First-principles data

r²SCAN molecular dynamics predicts that the recoil ejection of NH2 from the surface of Si(100)-(2×1), with one NH2 and one H on each dimer, and every NH2 on the same side of the row (recoil: 4.814 eV to whole NH2, direction: outward normal, surface attachment: 1 N-Si bond, depth of group's N below highest atom: 0.61 Å, cell: 1.18 nm², temperature: 0 K, one trajectory) has a force pulling the NH2 back (at 7.41 fs) of 3.51 eV/Å, a force pulling the NH2 back (at 16.19 fs) of 2.65 eV/Å, a force pulling the NH2 back (at 28.19 fs) of 1.12 eV/Å and a force pulling the NH2 back (at 46.19 fs) of 0.55 eV/Å.